HSE06+D3(BJ) predicts that a neutral Se vacancy defect (site 1 of 4) in monoclinic HfZr2TaSe8 (hafnium zirconium tantalum selenide) in C2/m (24-atom cell, from the pure elements) (remark: doubtful: it includes the strain energy of another functional's geometry) has a formation energy of 4.1 eV.
r2SCAN meta-GGA gives a neutral In vacancy defect (next to 1 As and 3 P) in orthorhombic In4P3As in Pmm2 (32-atom cell, from the pure elements) a formation energy of 4.7 eV.
GAM predicts that a neutral P vacancy (5-fold site) in In2PSb in P-1 (36-atom cell, from the pure elements) (remark: doubtful: it includes the strain energy of another functional's geometry) has a formation energy of -0.1 eV.
r2SCAN meta-GGA gives a neutral Zr-on-Ti antisite (site 1 of 2) in Zr4Ti3N7 in P-1 (28-atom cell, from the pure elements) a formation energy of 0.0 eV.
TPSS predicts that a neutral Bi vacancy defect in orthorhombic Li-Sr-Bi compound LiSrBi in Pnma (24-atom cell, from the pure elements) (remark: doubtful: it includes the strain energy of another functional's geometry) has a formation energy of 3.7 eV.
r²SCAN+D3(BJ)-ATM gives a neutral As vacancy (site 2 of 3) in Ga2AlAs3 in Cc (48-atom cell, from the pure elements) (remark: doubtful) a formation energy of 3.8 eV.
HSE06 hybrid DFT predicts that a neutral Al vacancy defect (next to 6 Al and 6 Ga) in monoclinic Ga-Al compound Ga5Al7 in C2/m (36-atom cell, Al-rich) (remark: doubtful: it includes the strain energy of another functional's geometry) has a formation energy of 0.2 eV.
DFT (PBEsol) gives a neutral Sc self-interstitial in cubic Sc3ZrO (scandium zirconium oxide) in Pm-3m (35-atom cell, from the pure elements) a formation energy of 3.4 eV.